{"formula": "Ti4TaV3C4", "sg": "R3m", "case": "zirconium-for-titanium substitution (Zr_Ti) (site 2 of 2), site fraction 1/8", "xc": "HSE06", "density of states within about 0.4 eV of the Fermi level [states/eV per atom]": 0.504}
{"formula": "alpha-Cu3V2O8", "sg": "P-1", "case": "Bi substituting for Cu (4-fold site), 1 in 6", "xc": "PBEsol", "density of states within about 0.4 eV of the Fermi level [states/eV per atom]": 0.251, "spin polarisation near the Fermi level [%]": -39.19, "net spin moment of the cell [μB]": 3.982, "largest spin moment on one atom [μB]": 0.536}
{"formula": "Sc3Co2Ga", "sg": "P4/mmm", "case": "neutral Sc-on-Ga antisite, 24-atom cell", "xc": "rev-vdW-DF2", "remark": "doubtful: the run may have ended in a false, metastable or unconverged electronic or spin state", "density of states within about 0.4 eV of the Fermi level [states/eV per atom]": 0.826, "net spin moment of the cell [μB]": 0.002, "largest spin moment on one atom [μB]": 0.008}
{"formula": "PtSeTe", "sg": "P3m1", "case": "neutral Se vacancy (site 4 of 4), 36-atom cell", "xc": "rVV10", "density of states within about 0.4 eV of the Fermi level [states/eV per atom]": 0.417}